Calculations on a lithium–tin defect pair (Li<sub>i</sub>–Sn<sub>Si</sub>) in low quartz (silicon dioxide) (charge 0, spin 1/2, about C1 symmetry) with HSE yield a net spin on all the Li atoms of 0.00 electrons, a net spin on all the O atoms of 0.52 electrons, a net spin on all the Si atoms of 0.01 electrons and a net spin on all the Sn atoms of 0.47 electrons.